First-principles data

r²SCAN gives ordered Hg₀.₆Zn₀.₄Te (space group #8) a ΔEf of -0.33 eV/atom. optB88-vdW predicts that RuIrCo (space group #156) (at 12 GPa) has a magnetization M of 0.41 μ_B/atom. r²SCAN-L predicts that COS (space group #160) (at 3 GPa) has a calculated energy gap of 4.51 eV. HSE06 gives Nb₄Co₃Ni₃Cu₂ (space group #6) (-0.8% biaxial strain in the (001) plane) a strain energy per atom of 2.046 meV per atom and an avg. in-plane stress (+ = tension) of -2.979 GPa.